Crystal; Symmetry; Functional; Mean bond length between the Al site and its 4 nearest neighbours [Å]
In4AlP3Sb2; Cm; PBEsol; 2.488
Al5InAsSb5; Cm; r²SCAN; 2.643
Al6Se5S; Cm; PBE+D3(BJ); 2.463
Al5As4Sb; Cm; PBEsol; 2.503
Al7P6As; Cm; PBEsol; 2.381
NbAlBi; Cc; PBE; 2.881
ScAlS2Se; P2/m; PBEsol; 2.327
Al3P2As; Cm; r²SCAN; 2.399
AlGa5N6; Cm; PBEsol; 1.903
ScAlN2; C2/m; PBE; 1.996
Al8P5As3; Pm; PBE; 2.420
Al4PSb2As; Pm; PBEsol; 2.544
Al2SeS; P2_1/m; PBE+D3(BJ); 2.443
lutetium orthoaluminate; C2/m; PBE; 1.894
IrCoAl2; P2_1; PBE; 2.488
Al4SeS3; Pm; PBEsol; 2.401